Simulation summary

| formula | space group | case | theory | remark | result |
|---|---|---|---|---|---|
| CaAl3Au4 | P4/mmm | on the lattice of CaMg3Au4 | DFT (PBEsol) | - | near-Fermi-level density of states (DOS, window half-width ≈ 0.2 eV) 0.357 states/eV per atom |
| KAgO2 | C2/c | - | DFT (PBEsol) | - | calculated band gap 1.28 eV |
| In$_{5}$N$_{4}$P | R3m, rhombohedral | - | PET-OMat-S (machine-learned potential) | - | G$_{VRH}$ 40.88 GPa; Hill Young's modulus E$_{H}$ 107.8 GPa; elastic tensor component C$_{11}$ 159.1 GPa; elastic tensor component C$_{12}$ 71.25 GPa; elastic tensor component C$_{13}$ 58.91 GPa; elastic tensor component C$_{33}$ 193.7 GPa |
| Cd$_{3}$HgS$_{3}$Te | Pc, monoclinic | - | HISS | - | mean atomic volume 27.3 Å^3/atom |
| CsF4LiRb2 | Imm2 | - | DFT (PBEsol) | doubtful | orientationally averaged effective hole mass (harmonic average) 3.942 mₑ |
| Cu$_{3}$NaO$_{2}$ | P2, monoclinic | - | HISS | - | CBM effective mass 1.12 mₑ |
| CuIr$_{2}$Zr | P4/mmm, tetragonal | - | BEEF-vdW | - | near-Fermi-level density of states (DOS, window half-width ≈ 0.2 eV) 0.830 states/eV per atom; Fermi velocity averaged over the Fermi surface 3.160 10⁵ m/s; free-carrier plasma energy averaged over all directions 4.400 eV; ħω_p,ab 4.891 eV; free-carrier plasma energy in the c direction 3.202 eV; ρ$_{0λ}$ averaged over transport directions 11.03 10⁻¹⁶ Ω m² |
| Ag$_{2}$Ca$_{2}$F$_{2}$SeTe | P4mm, tetragonal | - | DFT (r2SCAN) | - | lattice constant a 4.071 Å; cell length c 9.451 Å; D$_{calc}$ 5.731 g/cc; avg. NN distance r$_{NN}$ 2.596 Å |
| PbSr$_{4}$Te$_{5}$ | I4/mmm, tetragonal | - | PET-OMat-S (machine-learned potential) | - | bulk modulus K 34 GPa |
| SnHf2SiO8 | Cmmm | - | evGW@r2SCAN | - | calculated min. direct gap 4.494 eV |
| Al$_{4}$CuInY | P4/mmm, tetragonal | - | MS-B86bl | - | formation enthalpy -0.25 eV per atom |
| InGa3P2As2 | P-4m2 | - | DFT (PBEsol) | without LO-TO splitting | highest optical phonon frequency at Γ 346 cm⁻¹ |
| RbS$_{2}$Sc | R$\bar{3}$m, rhombohedral | - | PET-OMAD-S (machine-learned potential) | - | lowest Γ-point phonon frequency excluding acoustic modes (imaginary reported as negative) 87.64 cm⁻¹; lattice thermal conductivity (κ$_{xx}$ + κ$_{yy}$ + κ$_{zz}$)/3 at 300 K 4.249 W m⁻¹ K⁻¹; lattice thermal conductivity perpendicular to the c axis at 300 K 4.731 W m⁻¹ K⁻¹; lattice thermal conductivity κ$_{L}$ along c at 300 K 3.284 W m⁻¹ K⁻¹; isotopically pure lattice thermal conductivity κ$_{pure}$ at 300 K, averaged over x, y and z 4.276 W m⁻¹ K⁻¹ |
| In2Sn2BiSb | P-4m2 | - | SOGGA | - | near-Fermi-level density of states (DOS, window half-width ≈ 0.4 eV) 0.473 states/eV per atom |
| AlGa$_{2}$In$_{3}$Sb$_{6}$ | P3m1, trigonal | - | r2SCAN+SOC | doubtful: it includes the strain energy of another functional's geometry | formation enthalpy -0.21 eV per atom |
| GaNSc$_{2}$Y | P4/mmm, tetragonal | - | vdW-DF2 | - | near-Fermi-level density of states (DOS, window half-width ≈ 0.2 eV) 0.469 states/eV per atom; free-carrier plasma energy averaged over all directions 2.988 eV; ħω_p,ab 2.968 eV; free-carrier plasma energy in the c direction 3.028 eV; ρ$_{0λ}$ averaged over transport directions 20.18 10⁻¹⁶ Ω m²; basal-plane ρλ 20.25 10⁻¹⁶ Ω m² |